First-principles data

formula	system	functional	remark	minimum O–Ti bond length [Å]	longest O–Ti bond length [Å]	O–In bond length to the adsorbate [Å]
TiN(111), with a full layer of O in the places of the next N, and H on one O in three	surface O atom (bonded to 3 Ti, and to In of the adsorbate; level with the adsorbate-free surface's top heavy atom; one of 2 alike) beside the adsorbed product of the step O-H* + InMe3 → O-InMe2* + CH4, coverage 1.08 per nm²	r2SCAN+rVV10	an idealized termination; the product may have lower forms	2.05	2.07	2.25